Calculated properties

hydroxylated monoclinic HfO2(-111), with 2.3 terminal OH, 2.3 bridging OH and 2.3 H2O per nm², C atom (in C4H12NSi; bonded to 2 H, N and C; C-N 1.50 Å, C-C 1.53 Å) of the adsorbed product of the step O-H* + SiH2(NEt2)2 → O-SiH2(NEt2)* + HNEt2, coverage 0.76 per nm² / PBEsol ΔSCF on r2SCAN+rVV10 geometries (remark: its lab check passed, but had no case like this; the product may have lower forms) / C 1s binding energy (referenced to the vacuum level of the adsorbate-free surface, calibrated to one measured line): 290.20 eV